formula, system, theory, remark, bond length Sn-O [Å], shortest bond length Sn-Br [Å], longest bond length Sn-Br [Å], shortest bond length Sn-O (to the surface) [Å], longest bond length Sn-O (to the surface) [Å], height above the adsorbate-free surface's top heavy atom [Å]
amorphous InGaZnO4 with 6.9 OH per nm², "Sn atom (in Br2HOSn; bonded to O and 2 Br, and to 3 O of the surface) of the adsorbed product of the step O-SnBr3* + H2O → O-SnBr2(OH)* + HBr (earlier: SnBr4 binds at O-H and loses Br as HBr), coverage 0.86 per nm²", r2SCAN+rVV10, "one small patch, and a learned potential made the glass; the surface is metastable, as it has a lower form; the product may have lower forms", 2.14, 2.50, 2.54, 2.10, 2.13, 0.3